First-principles data

DFT (PBEsol) gives the point defect N$_{O}$ (site 5 of 5) in In$_{2}$GeSiO$_{7}$ (#8) (substitution level 1/21) a cell parameter a of 6.653 Å, a b lattice parameter of 8.809 Å, a cell length c of 4.865 Å, a mean shortest interatomic distance from the doping site of 1.729 Å and a volumetric strain based on volume per atom of 1.426 %.